formula & space group & system & functional & remark & result \\
\hline
oxygen-vacancy–nitrogen complex near the interface of an amorphous Al2O3 film on amorphous InGaZnO4 & - & a-InGaZnO4 side of interface 2, d = 2.5 Å & HISS & one site in one model; a metastable level in HSE06; the glass itself may hold the carrier; the defect moves or rebonds away from this site; a nearby site is lower; a lower state of another sort isn't counted; includes a wider rearrangement of the stack; an unsure charge correction; the same calculation in HSE06 missed its lab check & defect level (+4/+3) above EV of a-InGaZnO4 3.50 eV \\
amorphous Si3N4 (NH2: 4.3 nm⁻², NH: 4.3 nm⁻²) & - & Si atom (in a molecule with no bond to the surface; bonded to N and 3 C; one of 2 alike) of intact adsorbed SiMe3(NHSiMe3), areal coverage of 0.86 per square nanometer & r²SCAN ΔSCF on r²SCAN+rVV10 geometries & not checked against measurements; one small patch, and a learned potential made the glass; the surface is metastable, as it has a lower form & Si 2p3/2 CLS vs. Si bonded to N and 3 C in gas-phase SiMe3(NHSiMe3) -1.48 eV; initial-state part of the Si 2p3/2 shift (relative to Si bonded to N and 3 C in gaseous SiMe3(NHSiMe3)) -0.58 eV; final-state (screening) part of the Si 2p3/2 shift (relative to Si bonded to N and 3 C in gaseous SiMe3(NHSiMe3)) -0.90 eV \\
HfZrO4 & Pc & Si on Hf's site, net spin 0 μB at charge 0 and 1 μB at charge -1, in a metastable form at charge 0 & HISS & from an extrapolated curve; such values missed their lab check & relaxation energy in charge state -1, from the equilibrium geometry of charge state 0 2.16 eV \\
a-InZnO (In:Zn = 1:2) & - & H on metal at interstitial H (charge -1) & r²SCAN & such values missed their lab check, which had only other elements; a learned potential made the glass; some sites may ionize in a larger cell; some sites aren't minima in HSE06; some sites include a lasting rearrangement of the glass; most sites probably have a lower form & avg. absolute ²H QCC (C_Q, 28 sites) 0.053 MHz; min. absolute ²H QCC (C_Q, 28 sites) 0.028 MHz; ²H C_Q magnitude (max. of 28 sites) 0.099 MHz; 1σ scatter of absolute ²H C_Q values over 28 sites 0.018 MHz; mean magnitude of the nuclear quadrupole coupling constant C_Q of ²H over the 3 sites bonded to 2 In and 1 Zn 0.035 MHz; mean magnitude of the nuclear quadrupole coupling constant C_Q of ²H over the 10 sites bonded to 1 In and 1 Zn 0.063 MHz \\
vanadium(III) nitride & P-6m2 & Fe incorporated on the vanadium sublattice (Fe_V), chemical potentials bounded by the elemental phases or spontaneous vacancy formation, competing compounds not considered & r²SCAN & not checked against measurements & solution energy of Fe under V-rich conditions, relative to bulk Fe 2.93 eV; solution energy of Fe under N-rich conditions, relative to bulk Fe 0.22 eV \\
elemental silicon & Fd-3m & Al_Si at the perfect screw dislocation, Burgers vector 1/2⟨110⟩, line along ⟨110⟩, core structure: glide set, reconstructed with a double period, one defect per 15.4 Å of line & HSE06 on r²SCAN geometries & the same calculation in r2SCAN missed its lab check & defect–dislocation interaction energy, attraction counted as positive, Fermi energy 0.22 eV above the valence band edge 0.37 eV; defect–dislocation interaction energy, attraction counted as positive, Fermi energy 0.95 eV above the valence band edge 0.36 eV \\
alpha-Al2O3 & R-3c & interstitial Si, charge +4 & r²SCAN + T-matrix & not checked against measurements; the defect's scattering is probably a little low; a charged defect's resonance can depend on the cell's size & lowest-lying phonon scattering resonance frequency, phase-shift derived, sharp or broad 6.2 THz \\
the gas-phase reaction Al(CH3CH(CH3)O)(CH3)2 + Si(NH2)(OSiH3)3 → Al(CH3CH(CH3)O)(CH3)(NH2) + Si(CH3)(OSiH3)3 & - & second reactant: a molecular model of an amino group on oxide; surface modeled: silicon oxynitride & CCSD(T)//ωB97X-D3(BJ) & not checked against measurements & H(products) − H(reactants) at 298 K -30.3 kJ mol⁻¹ \\
gaseous MnOCl & - & name: chlorooxomanganese & r²SCAN-D4//ωB97X-D3(BJ) & not checked against measurements; this method's vertical and adiabatic electronic energies are in an impossible order, so at least one is poor & vertical ionization potential 10.01 eV \\
Al2SbAs & P-4m2 & interstitial W, an ordered alloy & DD-RSH-CAM & a lower state may be missing; spin-orbit coupling matters here, and is left out; less sure for a partly filled d or f shell; a charge may not be stable; this method missed its lab check & E(2+/1+) - E_VBM 0.29 eV; E_CBM - E(2+/1+) 1.14 eV \\
*Si3H8 + *Br → *SiH3SiH2SiH2 + *HBr on tetragonal WSi2(112), Si-terminated, with 6.4 Br/nm² preadsorbed & - & A = 1.24 nm² & r²SCAN+rVV10//rev-vdW-DF2 & the same calculation in rev-vdW-DF2 missed its lab check on clean surfaces' barriers; the layer has a lower arrangement that the search missed; the barrier may be too high, as the path starts above the reactants' lowest state; the surface itself rearranges; the layer rearranges into a higher form than its reference, and a lower one may exist & transition-state destabilization relative to the clean surface, both energies referenced to the gas (positive = less stable) 1.88 eV \\
2H-phase WS2 (P63/mmc) with 2.08% Ge-for-S substitution (dopant concentration 7.7×10²⁰ cm⁻³) & - & bulk van der Waals crystal, ordered neutral dopants, lattice fixed at undoped-host r2SCAN+rVV10 values, 3m site, without spin-orbit coupling & TASK on r²SCAN+rVV10 geometries & not checked against measurements; another form is close in energy, and other methods may prefer it & v/v0 of the valence band, unfolded, at the energy one hole per dopant would reach 0.87; Bloch spectral weight retained by the unfolded valence band at the level corresponding to one hole per dopant 75 %; Ge site projection of the valence band at the Fermi level of one hole per dopant 7.7 %; share of the band on the replaced atom before doping, valence band, at the level that one hole per dopant would reach 0.7 % \\
reaction Si2H6* → SiH3SiH2* + H* on Si-terminated IrSi(011) (axes b < a < c) precovered with 8.9 Cl per nm² & - & A = 1.57 nm² & RPBE//rev-vdW-DF2 & it binds differently on the clean surface & transition-state destabilization relative to the clean surface, both energies referenced to the gas (positive = less stable) 1.37 eV \\
the reaction 2 Ni(PF3)4(g) + 3 Al(CH3)3(g) → Ni2Al3(s) + 8 PF3(g) + 9/2 C2H6(g) & - & - & ωB97M(2) with measured sublimation enthalpies and rev-vdW-DF2's formation energy of the solid & the same calculation in ωB97M-V missed its lab check & heat of reaction at 298 K (ΔH) 2.28 eV \\
otherwise clean InP(111)A-2×2 & - & reaction C2H5* → H* + C2H4(g) (β-hydride elimination; the group's β H atom goes to a surface P atom that is bonded to its site) at two bonded surface atoms (In-C2H5 and bare P), 1.80 nm² cell & transition-state theory on HSE06-D3(BJ)//r²SCAN+rVV10 & not checked against measurements & log₁₀ of the first-order rate constant for barrier crossing at 400 °C, in s⁻¹ 5.4; log₁₀ of the first-order rate constant for barrier crossing at 550 °C, in s⁻¹ 6.7; log₁₀ of the first-order rate constant for barrier crossing at 700 °C, in s⁻¹ 7.6 \\
amorphous In-Ga oxide (In:Ga = 1:2) & - & Ga atom (bonded to 4 O; 3.50 Å from the defect) (the higher in shift of 2 such) at an O vacancy holding two H (charge +2; as one H on metal and a hydroxyl; the missing O was bonded to 2 In and 1 Ga; nearest metals Ga at 1.9 Å, In at 2.7 Å, Ga at 3.0 Å, Ga at 3.2 Å and In at 3.4 Å) & r²SCAN & not checked against measurements; a learned potential made the glass; without the cell's charged background, about 0.2 eV higher per unit of positive charge; with the core hole its sign may differ & Ga 1s binding energy shift in the initial-state approximation, relative to the Ga mean in the pristine film 0.18 eV; initial-state Ga 1s core-level binding energy shift relative to the same atom in the defect-free structure -0.06 eV \\
In-Ga-Zn oxide (amorphous, 2:1:3 metal atomic ratio) & - & Ga atom (bonded to 4 O; 3.44 Å from the defect) at an O vacancy (charge +2; the missing O was bonded to 2 In and 1 Zn; nearest metals Zn at 2.3 Å, In at 2.3 Å, In at 2.8 Å, In at 3.1 Å and In at 3.2 Å) & HSE06 on r²SCAN geometries & such values missed their lab check; a learned potential made the glass & C_Q (e²qQ/h) of ⁷¹Ga 15.8 MHz \\
product complex of the gas-phase ligand exchange Sc(Me-amd)Cp2 + AlCl3 → ScCp2Cl + Al(Me-amd)Cl2 & - & singlet; Me-amd: N,N'-dimethylacetamidinate & ωB97M-V//ωB97X-D3(BJ) & not checked against measurements & ΔH_298 with respect to the isolated reactants -185.5 kJ mol⁻¹ \\
(11-20) surface of α-AlF3 & - & reaction Al* + 3 F* + TMEDA(g) → Al vacancy + AlF3(TMEDA)(g) (TMEDA = tetramethylethylenediamine) at a top Al atom (originally bonded to 5 F), cell area 1.39 nm² & rev-vdW-DF2//r²SCAN+rVV10 & not checked against measurements & overall reaction energy per atom removed 1.53 eV \\
tetragonal (P42/nmc) HfO2 supercell with 6.25 Y atoms per 100 cation sites and 1.56 compensating vacancies per 100 O sites, with the dopants filling consecutive cation planes stacked along [001] of the polar phase & - & Hf30Y2O63 supercell, zero stress & r²SCAN & the same calculation in r2SCAN+rVV10 missed its lab check & energy referenced to the polar Pca21 structure 40.5 meV per formula unit \\
In-Ga-Zn oxide (amorphous, 10:1:1 metal atomic ratio) & - & In atom (bonded to 4 O; to 5 O without the defect; 2.52 Å from the defect) at an O vacancy holding one H (charge -1; as H on metal; the missing O was bonded to 4 In; nearest metals In at 2.0 Å, In at 2.5 Å, In at 2.5 Å, Ga at 2.7 Å and In at 3.2 Å) & r²SCAN & such values missed their lab check, which had only other elements; a learned potential made the glass; it may ionize in a larger cell; metals trap two of the electrons, and in HSE06 such forms are almost never as stable as charge +1; includes a lasting rearrangement of the glass; the sign means little, as η is near 1 & C_Q(¹¹⁵In) 236 MHz; quadrupolar asymmetry parameter ηQ 0.93 \\
Pca2₁ Hf0.5Zr0.5O2 with Ca on 3.12% and W on 3.12% of the cation sites & - & 0 GPa, Hf15Zr15CaWO64 quasirandom supercell, single configuration & LDA & - & tr(ε^S)/3 (static, relative) 23.3; static k value along the long a-axis at fixed strain 20.7; low-frequency dielectric constant along [010], clamped cell 25.5; εcc(0) at fixed strain, c being the polar axis 23.8 \\
clean rutile SnO2 (110) surface & - & ordered monolayer of the carboxylic acid C3H6O2 (R-COOH → RCOO* + H*, R = ethyl, H* on a surface anion) & r²SCAN+rVV10 on rev-vdW-DF2 geometries & not checked against measurements; sensitive to the slab's thickness; a small difference, which magnifies errors & energy change per molecule added on taking the packing density from 2.33 to 3.11 per nm² (negative if energy is released) -2.0 eV \\
copper & Fm-3m & substitutional-interstitial Co-B pair (Co on the Cu site), supercell of 108 sites, pair distance 3.06 Å, 3 shared host neighbours, B with 6 neighbouring Cu & PBEsol on rescaled r²SCAN geometries & not checked against measurements; the lone B has another site of nearly the same energy & pair binding energy (positive when binding is favorable) 0.028 eV \\
the reaction (CH3)2NNH2* → CH3N(CH2)NH2* + H* on Mo(110) precovered with 5.3 Br per nm² & - & 1.12 nm² cell & harmonic transition-state theory on r²SCAN+rVV10//rev-vdW-DF2 & the same calculation in rev-vdW-DF2 missed its lab check on clean surfaces' barriers; may be too fast, as any rise to the separated fragments isn't counted & base-10 logarithm of the forward reaction rate constant in s⁻¹ at 200 °C 8.6; base-10 logarithm of the forward reaction rate constant in s⁻¹ at 300 °C 9.3; base-10 logarithm of the forward reaction rate constant in s⁻¹ at 400 °C 9.8 \\
cobalt metal & Fm-3m & substitutional-interstitial Ti-O pair (Ti on the Co site), 108-atom host supercell & RPBE on rescaled r²SCAN geometries & not checked against measurements & binding energy (most stable structure identified, positive for attraction and negative for repulsion) 0.813 eV \\
BN & F-43m & Cr on B's site, charge 0, spin 3/2, about C2v symmetry, nucleus: N with 3 B at 1.49 to 1.53 Å and 1 Cr at 1.81 Å, 1.81 Å from the atom with the most spin, mean of 2 alike & HSE06 & - & a_iso(¹⁴N) -1.40 MHz; ¹⁴N anisotropic hyperfine constant b (A∥ = a + 2b) 1.10 MHz; e²Qq/h (¹⁴N) -2.53 MHz; electric field gradient asymmetry parameter 0.11; Voronoi spin population of the atom 0.052 electrons; s contribution to the site's PAW-sphere spin magnetisation -0.002 electrons \\
aqueous Si-H bond oxidation of SiH3-H by H2O2 (with HF) & - & stepwise oxidation, alternative to the lowest path found, 3 added explicit waters, 1 M preassembled etchant & LC-ωPBE-D3(BJ)/SMD//B3LYP-D4 & this method missed its lab check & Δ‡G at 25 °C (greatest increase from the reactants or any preceding local minimum) 156.8 kJ mol⁻¹ \\
In-Ga-Zn oxide (amorphous, 4:1:1 metal atomic ratio) & - & H atom (neighbours In at 1.93 Å (which has 5 O), In at 2.08 Å (5 O); nearest O at 2.81 and 2.84 Å) at an O vacancy holding one H (charge +1; as H on metal; the missing O was bonded to 4 In; nearest metals In at 2.1 Å, In at 2.2 Å, In at 2.3 Å, In at 2.8 Å and In at 3.8 Å) & r²SCAN & such values missed their lab check, which had only other elements; a learned potential made the glass & quadrupolar coupling C_Q(²H) 0.048 MHz; quadrupolar asymmetry parameter ηQ 0.14 \\
2×1-reconstructed (100) face of germanium with one hydrogen atom chemisorbed on every dimer atom & - & band of the antisymmetric N-C stretch of CH3 bonded to N (3 modes per cell) at the reacting site after the step Ge-H* + Hf(NMe2)4 → Ge-Hf(NMe2)3* + HNMe2, simulation cell of 1.3 nm² & r²SCAN+rVV10 & the product may have lower forms & average interatomic distance in the bonds that stretch 1.447 angstrom; Cartesian spring constant between the bonded atoms along the internuclear axis 20.6 eV/Å² \\
gas-phase protolysis Nb((CH3)3CN)(N(CH3)2)3 + (CH3)2NNH2 → Nb(CH3N(CH3)NH)((CH3)3CN)(N(CH3)2)2 + HN(CH3)2 & - & - & PW6B95-D3(BJ)//ωB97X-D3(BJ) & the same calculation in ωB97M-V missed its lab check on transition metals' reaction enthalpies & H(products) − H(reactants) at 298 K -36.0 kJ mol⁻¹ \\
amorphous SiO2 with 4.1 OH/nm² & - & band of the twist of CH2 bonded to C and N (mixed with the rock of CH3 bonded to C; the lower in wavenumber of 2 such; one mode per cell) at the reacting site before the step (O)2Hf(NEtMe)2* + H2O → (O)2Hf(NEtMe)(OH)* + HNEtMe (earlier: Hf(NEtMe)4 binds at O-H and loses NEtMe as HNEtMe, then the grafted group loses NEtMe as HNEtMe to another O-H), simulation cell of 1.5 nm² & rev-vdW-DF2 & such values missed their lab check in r2SCAN+rVV10; one small patch, and a learned potential made the glass & harmonic frequency 1247 cm⁻¹ \\